First-principles data

| formula | space group | theory | result |
|---|---|---|---|
| Ag$_{2}$AlO$_{4}$Sc | P-3m1, #164 | DFT-HSE06 | calculated VBM–CBM gap 2.96 eV |
| Ag$_{2}$AsRb$_{4}$Sb | Amm2, #38 | r2SCAN+rVV10 | B$_{0}$ 20 GPa |
| AgBr$_{6}$TcTl | P312, #149 | r2SCAN+rVV10 | average net Bader charge per Tl atom 0.72 e; average net Bader charge per Ag atom 0.54 e; average net Bader charge per Tc atom 1.42 e; average net Bader charge per Br atom -0.45 e |
| ScZrAl | I4mm | DFT-r2SCAN | average net Bader charge per Sc atom 1.19 e; average net Bader charge per Zr atom 0.01 e; average net Bader charge per Al atom -1.20 e |
| Ag$_{5}$O$_{4}$PTe | P4/nmm, #129 | DFT-r2SCAN | electric field gradient V$_{zz}$ at P 0.154 ×10²¹ V/m²; EFG asymmetry parameter η at the P site 0.00; electric field gradient V$_{zz}$ at O 7.52 ×10²¹ V/m²; EFG asymmetry parameter η at the O site 0.12; magnitude of e²qQ/h at the O site 4.66 MHz; highest O NQR frequency 1.39 MHz |
| Li2Ge4O9 | Pca21 | DFT-r2SCAN | ΔE$_{f}$ -1.93 eV/atom |
| TlUO3F | P21/m | DFT-r2SCAN | ΔE$_{f}$ -2.84 eV/atom |
| InMg$_{6}$Pd | P4/mmm, #123 | DFT-r2SCAN | unscreened Drude plasma energy 6.49 eV; minimum unscreened plasma energy over polarizations 6.36 eV; lowest plasmon energy ħω_pl 11.68 eV; −Re(ε)/Im(ε) at a wavelength of 633 nm 1.3; total solar absorptance of an opaque surface 19 %; VLT (10 nm film) 21 % |
| O$_{8}$P$_{2}$SnTi | P2$_{1}$/m, #11 | r2SCAN+SOC | valence-band spin splitting Δ$_{v}$ 0.00 meV; valence-band spin-splitting coefficient α 0.00 eV Å; conduction band spin-splitting energy 0.00 meV; SOC-induced spin-splitting parameter α (conduction band) 0.00 eV Å |
| Zn2WO4 | C2/c | r2SCAN+SOC | valence-band spin splitting Δ$_{v}$ 0.00 meV; valence-band spin-splitting coefficient α 0.00 eV Å; conduction band spin-splitting energy 0.00 meV; SOC-induced spin-splitting parameter α (conduction band) 0.00 eV Å |
| C$_{16}$H$_{10}$CoN$_{12}$ | C2/m, #12 | r2SCAN+rVV10 | elastic constant C$_{44}$ -1.1 GPa; elastic constant C$_{55}$ 10.6 GPa; elastic constant C$_{66}$ 0.5 GPa; elastic constant C$_{15}$ -9.5 GPa; elastic constant C$_{25}$ -4.9 GPa; elastic constant C$_{35}$ -1.4 GPa |
| C$_{13}$H$_{17}$N$_{3}$O$_{4}$ | P-1, #2 | r2SCAN+SOC | valence-band spin splitting Δ$_{v}$ 0.00 meV; valence-band spin-splitting coefficient α 0.00 eV Å; conduction band spin-splitting energy 0.00 meV; SOC-induced spin-splitting parameter α (conduction band) 0.00 eV Å |